First-principles data

α-cristobalite SiO2(101) with 4.9 single silanols per nm², reaction O-WF5* + H2Se → O-WF4(SeH)* + HF (co-reactant's ligand exchange; following O-H* + WF6 → O-WF5* + HF; the grafted W is bonded to one O of the surface), 1.63 nm² cell; transition-state theory on HSE06-D3(BJ)//r²SCAN+rVV10 with a ωB97M-V cluster correction (remark: r2SCAN+rVV10 missed its lab check on barriers; a higher saddle may lie on the way); log10 of the rate of crossing the barrier in s⁻¹ (from the gas at 1 Torr, per free site, 100 °C): -10.5; log10 of the rate of crossing the barrier in s⁻¹ (from the gas at 1 Torr, per free site, 200 °C): -8.4; log10 of the rate of crossing the barrier in s⁻¹ (from the gas at 1 Torr, per free site, 300 °C): -6.9; log10 of the rate of crossing the barrier in s⁻¹ (from the gas at 1 Torr, per free site, 400 °C): -5.9; log10 of the rate constant of crossing the barrier in s⁻¹ (from the adsorbed state, 100 °C): -5.6; log10 of the rate constant of crossing the barrier in s⁻¹ (from the adsorbed state, 200 °C): -2.4
H-terminated Ge(110) (one H per surface Ge atom), etch step Br2(g) → Br (on a further Ge and a further Ge) + Br (on a further H), with the surface's Ge-Ge and Ge-H parted, which frees HBr (the first reaction of Br2 near the Ge-Ge back bond of (*Ge)(*GeH)2GeH), 1.36 nm² supercell; transition-state theory on HSE06-D3(BJ)//r²SCAN+rVV10 (remark: r2SCAN+rVV10 missed its lab check on barriers; another bond may react more easily); log10 of the rate of crossing the barrier in s⁻¹ (from the gas at 1 Torr, per free site, 25 °C): -6.4; log10 of the rate of crossing the barrier in s⁻¹ (from the gas at 1 Torr, per free site, 250 °C): -2.9; log10 of the rate of crossing the barrier in s⁻¹ (from the gas at 1 Torr, per free site, 600 °C): -0.9; log10 of the rate constant of crossing the barrier in s⁻¹ (from the adsorbed state, 25 °C): -1.8; log10 of the rate constant of crossing the barrier in s⁻¹ (from the adsorbed state, 250 °C): 4.1; log10 of the rate constant of crossing the barrier in s⁻¹ (from the adsorbed state, 600 °C): 7.3
clean (001) surface of silicon with 2×1 periodicity, reaction GeH3CH3(g) → GeH2CH3* + H* (dissociative adsorption) at facing atoms of two dimer rows (bare Si and bare Si), surface cell area 2.36 nm²; transition-state theory on HSE06-D3(BJ)//r²SCAN+rVV10 (remark: r2SCAN+rVV10 missed its lab check on barriers; a state with two lone dangling bonds may have a lower, spin-polarized form; the saddle may be that of another motion); log10 of the rate of crossing the barrier in s⁻¹ (from the gas at 1 Torr, per free site, 1000 °C): 4.3
β-Si₃N₄(0001) functionalized with 6.0 NH₂ and 6.0 NH per square nanometer, reaction N-SiH2(NEt2)* + NH2 → N-SiH2(NEtCHMe)* + NH3 (hydrogen abstraction by a radical; following N-H* + SiH2(NEt2)2 → N-SiH2(NEt2)* + HNEt2; the grafted Si is bonded to one NH of the surface), 1.50 nm² surface cell; transition-state theory on HSE06-D3(BJ)//r²SCAN+rVV10 with a ωB97M-V cluster correction (remark: not checked against measurements); log10 of the rate of crossing the barrier in s⁻¹ (from the gas at 1 Torr, per free site, 100 °C): 1.4; log10 of the rate of crossing the barrier in s⁻¹ (from the gas at 1 Torr, per free site, 200 °C): 1.9; log10 of the rate of crossing the barrier in s⁻¹ (from the gas at 1 Torr, per free site, 300 °C): 2.3; log10 of the rate of crossing the barrier in s⁻¹ (from the gas at 1 Torr, per free site, 400 °C): 2.6
otherwise H-terminated Ge(001)-(2×1), reaction NH3(g) → NH2* + H* (dissociative adsorption; NH2 goes to the Ge atom and H to the Sn atom) at the two atoms of one dimer (bare Ge and bare Sn), surface cell area 2.56 nm²; transition-state theory on r²SCAN+rVV10 (remark: this method missed its lab check on barriers); log10 of the rate of crossing the barrier in s⁻¹ (from the gas at 1 Torr, per free site, 300 °C): -0.8; log10 of the rate of crossing the barrier in s⁻¹ (from the gas at 1 Torr, per free site, 400 °C): -0.3; log10 of the rate of crossing the barrier in s⁻¹ (from the gas at 1 Torr, per free site, 500 °C): 0.1; log10 of the rate constant of crossing the barrier in s⁻¹ (from the adsorbed state, 300 °C): 0.0; log10 of the rate constant of crossing the barrier in s⁻¹ (from the adsorbed state, 400 °C): 1.8; log10 of the rate constant of crossing the barrier in s⁻¹ (from the adsorbed state, 500 °C): 3.1
Cl-terminated m-HfO₂(-111) (9.2 Cl nm⁻²), ligand transfer Cl* + CF3COOH → CF3COO* + HCl, which hands CF3COO to a top Hf atom (originally bonded to 4 O and 3 Cl), surface unit cell of 1.31 nm²; transition-state theory on RPBE//r²SCAN+rVV10 (remark: r2SCAN+rVV10 missed its lab check on barriers; a lower path may exist; includes the strain of a crowded layer); log10 of the rate of crossing the barrier in s⁻¹ (from the gas at 1 Torr, per free site, 150 °C): -18.1; log10 of the rate of crossing the barrier in s⁻¹ (from the gas at 1 Torr, per free site, 250 °C): -14.6; log10 of the rate of crossing the barrier in s⁻¹ (from the gas at 1 Torr, per free site, 350 °C): -12.3